Computed values

Formula; Space group; System; Theory; Remark; Result
Ba2AuGa3Al4; No. 115; Sr dopant on a Ba site, 1/8 substitution; HSE06; -; electronic density of states near the Fermi level (within about 0.4 eV) 0.274 states/eV per atom
In2GaAlTe4; I-42m; (100) surface, 4.1 Å film; HSE06; -; theoretical band-gap energy 1.05 eV
Cr3Al; Pm-3n; Pb substituting for Al, 1 in 8; LDA; doubtful: it includes the strain energy of another functional's geometry; substitution energy 2.91 eV
Zr4CuC2N; No. 166; neutral antisite Cu on the N sublattice, supercell of 32 atoms; r2SCAN; -; "average outward relaxation of the first-neighbor shell around the defect 0.130 Å; maximum displacement of a host atom from its unrelaxed position 0.130 Å"
HfZr2Se3Te3; -; Br dopant on a Te site (site 3 of 3) in a sheet, 1/9 substitution; r2SCAN; -; vacuum work function 4.88 eV
Ta2Fe3Co; No. 194; -; HSE06; -; magnetic moment per atom 1.72 μB per atom
MgNiP2O7; No. 5; -; HSE06; -; "theoretical largest gap near E_F 5.407 eV; theoretical occupied-unoccupied gap 5.407 eV; largest on-site spin moment 1.775 μB"
Sc2FeAg; No. 123; -; HSE06; doubtful: it includes the strain energy of another functional's geometry; heat of formation -0.02 eV atom⁻¹
ZrCoZn; No. 189; (10-10) surface, 11.7 Å thick layer; HSE06; -; electronic density of states near the Fermi level (within about 0.2 eV) 0.533 states/eV per atom
chalcopyrite AgGaSe2; -; Fe dopant on a Ga site, 25% Fe doping; HSE06; -; "net spin magnetic moment per cell 5 μB; largest on-site spin moment 3.891 μB"
thortveitite-type In2Si2O7; -; Hg dopant on an In site, 1/6 substitution; HISS; -; "theoretical largest gap near E_F 3.441 eV; theoretical occupied-unoccupied gap 1.908 eV; net spin magnetic moment per cell 1 μB; largest on-site spin moment 0.313 μB"
CsRbOsO4; I-4; -; HSE06; -; theoretical band-gap energy 2.53 eV
wurtz-stannite Cu2HgSiS4; -; Se dopant on a Hg site, 1/4 substitution; r2SCAN; -; "a 7.643 Å; unit-cell parameter b 6.390 Å; cell length c 6.349 Å; doped-site bond distance d_avg, averaged over the 4 nearest neighbours 2.506 Å; relative variation of the volume per atom 0.862 %"
Sr2Mg2SiGe; No. 99; -; r2SCAN+D3(BJ)-ATM; -; electronic density of states near the Fermi level (within about 0.4 eV) 0.081 states/eV per atom
L12 Fe3Ga; -; Zn dopant on a Ga site, 1/8 substitution; PBEsol; -; "electronic density of states near the Fermi level (within about 0.4 eV) 0.727 states/eV per atom; electron spin polarization in an energy window around E_F -9.91 %; net spin magnetic moment per cell 54.65 μB; largest on-site spin moment 2.347 μB"
CoNi2Ga3; P4/mmm; -; SevenNet-0 (machine-learned potential); -; minimum optical phonon frequency ω_min at the Γ point (imaginary modes negative) 91.03 cm⁻¹
BaSr2AlO4F; No. 140; Ca dopant on a Sr site, 1/8 substitution; MACE-MPA-0 (machine-learned potential); -; substitution energy -0.02 eV
Hf8Ni4AsP3; No. 8; -; HISS; doubtful: it includes the strain energy of another functional's geometry; enthalpy of mixing ΔH_mix from the P21/m end members Hf2NiP and Hf2NiAs 2.234 meV/atom
Cs2SnBrI3; Immm; (100) surface, 14.4 Å film; HSE06; -; theoretical minimum vertical band gap 1.785 eV
Ni5AuSn2; No. 40; neutral vacant Au site, supercell of 48 atoms; r2SCAN; -; electronic density of states near the Fermi level (within about 0.4 eV) 0.695 states/eV per atom
Cd2Ge2P3As; No. 5; -; r2SCAN; -; Debye temperature Θ_D from the average sound velocity 322.0 K
TiPt2Al; -; (110) slab, thickness ≈ 8 Å, In substituted for the outermost Al; HSE12s; -; theoretical band-gap energy 0.00 eV
Hf3Sn2Se5Te5; P1; neutral Se vacancy (site 5 of 5), 30-atom cell, from the pure elements; r2SCAN+D3(BJ)-ATM; doubtful: it includes the strain energy of another functional's geometry; ΔE_f 3.59 eV
TaRhNiCu; No. 119; (100) surface, 3.8 Å thick layer; HSE06; -; vacuum work function 4.96 eV